First-principles data

| Crystal | Symmetry | System | Functional | Remark | Result |
|---|---|---|---|---|---|
| alpha-quartz SiO2 | P3_221, trigonal | carbon–hydrogen complex (C_Si–H_i), charge +1, atom: O with 1 H at 0.97 Å and 1 Si at 1.63 Å, 1.0 Å from the defect | r2SCAN ΔSCF | such values missed their lab check | O 1s core-level shift relative to the perfect crystal 1.01 eV; O 1s initial-state CLS vs. defect-free bulk 0.78 eV; core-hole screening component of the oxygen 1s XPS chemical shift vs. the defect-free crystal 0.23 eV |
| Σ9 (221)[1-10] symmetric tilt grain boundary in CsCl-type RuAl doped with interstitial boron | - | GB solute coverage = 1.25 atoms nm⁻² | LAK + Landauer transport | the same calculation in r2SCAN missed its lab check on pure metals' clean boundaries; may not be converged | ΔγGB (specific resistance change from the clean GB) 0.168 fΩ m²; AR 1.07 fΩ m²; average probability of electron reflection 59.5 %; specific Landauer conductance (per unit area) 0.5571 ×10¹⁵ S/m² |
| isolated system of one neutral hydrogen atom and one neutral barium atom | - | collision: head-on, energy: CM frame, electronic state: lowest found | scalar-relativistic MP2 | not checked against measurements; less sure, as one determinant describes the pair poorly | minimum interatomic separation R_min in a collision at 1000 eV 0.2159 Å |
| gaseous (di-sec-butylamino)silane (SiH3(NsBu2)) | - | C atom (bonded to H, N and 2 C; one of 2 alike), isolated gas-phase molecule | r2SCAN+rVV10 | - | C–H bond length 1.10 Å; C–N bond length 1.47 Å; bond distance R(C–C) 1.53 Å |
| diamond cubic Si | Fd-3m | Au on Si's site next to interstitial F, charge -1, spin 1/2, about Cs symmetry, nucleus: Si with 4 Si at 2.35 to 2.36 Å, 3.79 Å from the atom with the most spin | r2SCAN on HSE06 geometries | sensitive to the k-mesh; the isotropic part lacks core polarization | A_iso(²⁹Si) -27.1 MHz; anisotropic ²⁹Si hyperfine constant b (A∥ = a + 2b) -3.86 MHz |
| HfZrO4 | Pc, monoclinic | magnesium–hydrogen complex (Mg_Hf–H_i), polar orthorhombic phase, Hf and Zr in alternate (001) planes, charge -1, C1 symmetry, local vibrational mode: the 2nd highest of 2, a bend or wag of H across its bond to O | HSE06 at r2SCAN's lattice | - | mode frequency (harmonic) 916 1/cm |
| low-density amorphous InGaZnO4 (5.53 g/cm³) | - | O atom (neighbours Ga at 1.83 Å (which has 4 O), Zn at 2.02 Å (4 O), In at 2.11 Å (5 O); 2.98 Å from the defect) at interstitial H (charge -1; as H on metal; nearest metals Ga at 1.5 Å, Ga at 2.5 Å, Zn at 2.8 Å, Ga at 3.3 Å and Ga at 3.4 Å) | r2SCAN meta-GGA | not checked against measurements; a learned potential made the glass; usually not the lowest form at this charge; includes a lasting rearrangement of the glass; without the cell's charged background, about 0.2 eV higher per unit of positive charge; with the core hole its sign may differ | O 1s binding energy shift without final-state effects, relative to the O average in the defect-free film 0.09 eV; initial-state O 1s core-level binding energy shift relative to the same atom in the defect-free structure -0.18 eV |
| Rh | Fm-3m, cubic | bound vacancy–boron pair, vacancies in thermal equilibrium, B2H6 and H2 partial pressures of 1 bar each, neglecting compound formation | PBEsol on rescaled r2SCAN geometries | not checked against measurements; beyond the dilute limit, so only a formal value | log10 of the equilibrium concentration of dissolved B in atoms per host atom at 400 °C -1.8; log10 of the equilibrium concentration of dissolved B in atoms per host atom at 800 °C 1.3 |
| gas-phase dissociative ionization e⁻ + SeMeCl → SeCl + CH3⁺ + 2 e⁻ | - | - | r2SCAN-D4//ωB97X-D3(BJ) | not checked against measurements | reaction threshold energy from thermochemistry at 0 K 12.56 eV |
| gas-phase fragmentation of CrO3⁺ to O⁺ and neutral CrO2 | - | - | ωB97M-V//ωB97X-D3(BJ) | not checked against measurements; unsure, as CCSD(T) disagrees; the double hybrid and the other functionals disagree | dissociation energy at 0 K 6.26 eV |
| H3O⁺-assisted cleavage of the Si–O bond by H3PO4 in water for the SiF3-OSi(OH)3 cluster model of SiO2 | - | 3 further explicit waters, etchant at 1 mol/L, its parts already together, a second alternative to the lowest path found, associative path | LC-ωPBE-D3(BJ)/SMD//B3LYP-D4 | this method missed its lab check | Gibbs free energy barrier at 25 °C (largest rise from the reactants or any preceding minimum) 58.6 kJ mol⁻¹ |
| the aqueous cleavage of the B-O bond of B(OH)F-OSi(OH)3 (a cluster model of borosilicate glass) by HF with H3O⁺ | - | 3 further explicit waters, etchant at 1 mol/L, its parts already together, an alternative to the lowest path found, associative path | LC-ωPBE-D3(BJ)/SMD//B3LYP-D4 | this method missed its lab check; rough, as a constrained structure stands in for a saddle | Gibbs free energy barrier at 25 °C (largest rise from the reactants or any preceding minimum) 51.6 kJ mol⁻¹ |
| amorphous Al2O3 with 7.2 OH per nm², carrying the product of MoF6 → MoF5* + F* (with one of the surface's O pulled off it and onto the Mo in the product's settled form, so that the unit has no bond to the surface) | - | reaction MoOF5* + H2 → MoHOF4* + HF, 1.11 nm² periodic slab, gas held at 10 Pa | transition-state theory on HSE06-D3(BJ)//r2SCAN+rVV10 | not checked against measurements; one patch of a glass that a learned potential made; the precursor's own reaction is doubtful; the slab has a lower form | log10 of the net rate per site in s⁻¹ at 150 °C, ignoring competing reactions -17.2; log10 of the net rate per site in s⁻¹ at 250 °C, ignoring competing reactions -13.4; log10 of the net rate per site in s⁻¹ at 350 °C, ignoring competing reactions -10.9; log10 of the net rate per site in s⁻¹ at 450 °C, ignoring competing reactions -9.1 |
| Cu | Fm-3m, cubic | pair of substitutional Mg and F atoms on the Cu sublattice, 108-site cell, d_pair = 1.90 Å, site-to-site distance 2.53 Å, 4 host neighbors in common | r2SCAN meta-GGA | this method missed its lab check on indium's pairs in Cu and Ag | Eb (positive if bound) 0.751 eV |
| dual cation-doped m-HfO2 (P21/c) with La on 3.12% and Sc on 3.12% of cation sites and charge-compensating vacancies on 1.56% of O sites | - | σ = 0, single SQS configuration, Hf30LaScO63 | HSE06 hybrid DFT | - | average low-frequency dielectric constant at constant strain 17.5; lowest principal static dielectric constant at constant strain 15.0; intermediate principal value of the clamped static dielectric tensor 18.1; highest principal static k value at fixed strain 19.2 |
| Si3H8* + F* → SiH3SiH2SiH2* + HF* on Si-terminated tetragonal WSi2(112) | - | - | RPBE//rev-vdW-DF2 | - | reaction barrier referenced to the separately adsorbed reactants 2.10 eV |